Calculated properties

GGA-PBEsol run on MoSi2 (I4/mmm), C11b structure, in biaxial tension in (001), equal strains in the plane, free along its normal finished: mean in-plane true stress σ_∥ (biaxial ε = 0.8%) = 3.89 GPa, mean in-plane true stress σ_∥ (biaxial ε = 2%) = 9.26 GPa, mean in-plane true stress σ_∥ (biaxial ε = 4%) = 17.0 GPa, mean in-plane true stress σ_∥ (biaxial ε = 6%) = 23.2 GPa, mean in-plane true stress σ_∥ (biaxial ε = 8%) = 28.1 GPa, mean in-plane true stress σ_∥ (biaxial ε = 10%) = 31.7 GPa
GGA-PBEsol run on cobalt silicide CoSi2 (Fm-3m), CaF2 prototype, biaxial strain ε_xx = ε_yy > 0 with σ_zz = 0, z normal to (111) (remark: past the first instability in r2SCAN) finished: mean in-plane true stress σ_∥ (biaxial ε = 18%) = 31.8 GPa, mean in-plane true stress σ_∥ (biaxial ε = 20%) = 31.9 GPa, mean in-plane true stress σ_∥ (biaxial ε = 22%) = 31.6 GPa, mean in-plane true stress σ_∥ (biaxial ε = 24%) = 19.2 GPa
r²SCAN run on intermetallic RuAl (Pm-3m), under equibiaxial tensile strain in the (111) plane, relaxed along the normal (remark: run without spin, though a magnetic state lies lower at the highest stress; past the first instability in r2SCAN) finished: mean in-plane true stress σ_∥ (biaxial ε = 10%) = 30.4 GPa, mean in-plane true stress σ_∥ (biaxial ε = 12%) = 33.3 GPa, mean in-plane true stress σ_∥ (biaxial ε = 14%) = 35.3 GPa, mean in-plane true stress σ_∥ (biaxial ε = 16%) = 36.5 GPa, mean in-plane true stress σ_∥ (biaxial ε = 18%) = 37.1 GPa, mean in-plane true stress σ_∥ (biaxial ε = 20%) = 37.2 GPa
GGA-PBEsol run on SiC (P63mc), 4H polytype, in biaxial tension in (0001), equal strains in the plane, free along its normal finished: mean in-plane true stress σ_∥ (biaxial ε = 0.8%) = 4.62 GPa, mean in-plane true stress σ_∥ (biaxial ε = 2%) = 11.0 GPa, mean in-plane true stress σ_∥ (biaxial ε = 4%) = 20.2 GPa, mean in-plane true stress σ_∥ (biaxial ε = 6%) = 27.7 GPa, mean in-plane true stress σ_∥ (biaxial ε = 8%) = 33.7 GPa, mean in-plane true stress σ_∥ (biaxial ε = 10%) = 38.4 GPa
RPBE run on indium phosphide InP (F-43m), under equibiaxial tensile strain in the (110) plane, relaxed along the normal finished: mean in-plane true stress σ_∥ (biaxial ε = 0.8%) = 0.88 GPa, mean in-plane true stress σ_∥ (biaxial ε = 2%) = 2.14 GPa, mean in-plane true stress σ_∥ (biaxial ε = 4%) = 4.04 GPa, mean in-plane true stress σ_∥ (biaxial ε = 6%) = 5.63 GPa, mean in-plane true stress σ_∥ (biaxial ε = 8%) = 6.90 GPa, mean in-plane true stress σ_∥ (biaxial ε = 10%) = 7.85 GPa
r²SCAN run on tantalum nitride TaN (P-6m2), WC structure, (11-20) biaxial tension, equal in-plane strains, zero out-of-plane normal stress finished: mean in-plane true stress σ_∥ (biaxial ε = 0.8%) = 6.39 GPa, mean in-plane true stress σ_∥ (biaxial ε = 2%) = 15.4 GPa, mean in-plane true stress σ_∥ (biaxial ε = 4%) = 28.6 GPa, mean in-plane true stress σ_∥ (biaxial ε = 6%) = 39.1 GPa, mean in-plane true stress σ_∥ (biaxial ε = 8%) = 46.8 GPa, mean in-plane true stress σ_∥ (biaxial ε = 10%) = 51.7 GPa
RPBE run on Ir (Fm-3m), under equibiaxial tensile strain in the (110) plane, relaxed along the normal (remark: past the first instability in r2SCAN) finished: mean in-plane true stress σ_∥ (biaxial ε = 8%) = 37.5 GPa, mean in-plane true stress σ_∥ (biaxial ε = 10%) = 41.5 GPa, mean in-plane true stress σ_∥ (biaxial ε = 12%) = 43.8 GPa, mean in-plane true stress σ_∥ (biaxial ε = 14%) = 44.6 GPa, mean in-plane true stress σ_∥ (biaxial ε = 16%) = 44.0 GPa, mean in-plane true stress σ_∥ (biaxial ε = 18%) = 42.4 GPa
r²SCAN run on C (Fd-3m), under equibiaxial tensile strain in the (100) plane, relaxed along the normal finished: mean in-plane true stress σ_∥ (biaxial ε = 24%) = 115.1 GPa, mean in-plane true stress σ_∥ (biaxial ε = 26%) = 115.2 GPa, mean in-plane true stress σ_∥ (biaxial ε = 28%) = 114.8 GPa, mean in-plane true stress σ_∥ (biaxial ε = 30%) = 113.5 GPa, mean in-plane true stress σ_∥ (biaxial ε = 32%) = 111.9 GPa
r²SCAN run on NiAl (Pm-3m), in biaxial tension in (111), equal strains in the plane, free along its normal (remark: past the first instability in r2SCAN) finished: mean in-plane true stress σ_∥ (biaxial ε = 22%) = 30.6 GPa, mean in-plane true stress σ_∥ (biaxial ε = 24%) = 29.8 GPa
RPBE run on Al (Fm-3m), in biaxial tension in (110), equal strains in the plane, free along its normal finished: mean in-plane true stress σ_∥ (biaxial ε = 12%) = 9.24 GPa
r²SCAN run on hafnium oxide HfO2 (P21/c), baddeleyite-type, a < b < c setting, β = 100°, isotropic in-plane tensile strain in (001), stress-free along the normal finished: mean in-plane true stress σ_∥ (biaxial ε = 6%) = 19.9 GPa
RPBE run on Mo (Im-3m), under equibiaxial tensile strain in the (110) plane, relaxed along the normal finished: mean in-plane true stress σ_∥ (biaxial ε = 10%) = 21.4 GPa, mean in-plane true stress σ_∥ (biaxial ε = 11%) = 20.8 GPa, mean in-plane true stress σ_∥ (biaxial ε = 12%) = 19.6 GPa
r²SCAN run on gallium oxide Ga2O3 (C2/m), isostructural with β-Ga2O3, cell edges b < c < a, β = 104°, stretched by the same strain in all directions within (001), free to relax perpendicular to that plane (remark: past the first instability in r2SCAN) finished: mean in-plane true stress σ_∥ (biaxial ε = 6%) = 19.3 GPa, mean in-plane true stress σ_∥ (biaxial ε = 8%) = 24.2 GPa, mean in-plane true stress σ_∥ (biaxial ε = 10%) = 27.7 GPa, mean in-plane true stress σ_∥ (biaxial ε = 11%) = 27.4 GPa, mean in-plane true stress σ_∥ (biaxial ε = 12%) = 24.9 GPa
GGA-PBEsol run on lithium tantalum oxide LiTaO3 (R3c), LiNbO3 structure, (10-10) biaxial tension, equal in-plane strains, zero out-of-plane normal stress finished: mean in-plane true stress σ_∥ (biaxial ε = 0.8%) = 2.31 GPa, mean in-plane true stress σ_∥ (biaxial ε = 2%) = 5.54 GPa, mean in-plane true stress σ_∥ (biaxial ε = 4%) = 9.87 GPa, mean in-plane true stress σ_∥ (biaxial ε = 5%) = 11.3 GPa
RPBE run on Rh (Fm-3m), under equibiaxial tensile strain in the (110) plane, relaxed along the normal (remark: past the first instability in r2SCAN) finished: mean in-plane true stress σ_∥ (biaxial ε = 10%) = 29.6 GPa, mean in-plane true stress σ_∥ (biaxial ε = 12%) = 31.3 GPa, mean in-plane true stress σ_∥ (biaxial ε = 14%) = 32.0 GPa, mean in-plane true stress σ_∥ (biaxial ε = 16%) = 31.7 GPa, mean in-plane true stress σ_∥ (biaxial ε = 18%) = 30.7 GPa
r²SCAN run on Ta (Im-3m), under equibiaxial tensile strain in the (111) plane, relaxed along the normal (remark: past the first instability in r2SCAN) finished: mean in-plane true stress σ_∥ (biaxial ε = 20%) = 34.2 GPa, mean in-plane true stress σ_∥ (biaxial ε = 22%) = 35.1 GPa, mean in-plane true stress σ_∥ (biaxial ε = 24%) = 35.4 GPa, mean in-plane true stress σ_∥ (biaxial ε = 26%) = 35.5 GPa, mean in-plane true stress σ_∥ (biaxial ε = 28%) = 35.2 GPa, mean in-plane true stress σ_∥ (biaxial ε = 30%) = 34.6 GPa